Simulation summary

As vacancy near the interface of Al<sub>2</sub>O<sub>3</sub> on As-terminated GaAs(001), 6.5 Å into the GaAs from interface 1, the upper As-terminated (001) face of GaAs against Al2O3, at a site bonded to 4 Ga by HSE06 hybrid DFT (remark: one site in one model; one charge is only metastable; this method missed its lab check) → (+3/+1) charge transition level above the VBM of GaAs -0.14 eV, thermodynamic transition level (+3/+1), energy below the conduction band edge of GaAs 1.39 eV, Fermi level above the amorphous Al<sub>2</sub>O<sub>3</sub> VBM at which charge states +3 and +1 have equal formation energy 3.80 eV, CTL (+3/+1) depth below the a-Al<sub>2</sub>O<sub>3</sub> CBM 1.64 eV, (+2/+1) charge transition level above the VBM of GaAs -0.37 eV, thermodynamic transition level (+2/+1), energy below the conduction band edge of GaAs 1.62 eV
As on Ga's site near the interface of HfO2 on GaAs(110), 7.1 Å into the GaAs from interface 2, the lower (110) face of GaAs against HfO2, at a site bonded to 4 As by TASK (remark: one site in one model; a metastable level in HSE06; the same calculation in HSE06 missed its lab check) → (0/-1) charge transition level above the VBM of GaAs 1.50 eV, (-1/-2) charge transition level above the VBM of GaAs 1.42 eV